Calculated properties

| crystal | symmetry | system | theory | result |
|---|---|---|---|---|
| ScRh2CuB | P4/mmm | - | PBEsol | mean density of states in a window of roughly ±0.4 eV centred on EF 0.362 states/eV per atom; highest Γ-point phonon frequency of the simulation cell 712.3 cm-1 |
| SnGeAs2 | I-42d | - | LDA | mean density of states in a window of roughly ±0.4 eV centred on EF 0.342 states/eV per atom; highest Γ-point phonon frequency of the simulation cell 249.6 cm-1 |
| Ta2RuAl3 | P6_3/mmc | - | PBEsol | mean density of states in a window of roughly ±0.4 eV centred on EF 0.635 states/eV per atom; shear modulus (VRH average) 104.2 GPa; VRH Young's modulus 264.5 GPa; C11 316.3 GPa; C12 119.2 GPa; C13 133.3 GPa |
| VMoP2 | Pmm2 | (1,1) superlattice | OFR2 | mean density of states in a window of roughly ±0.4 eV centred on EF 0.518 states/eV per atom |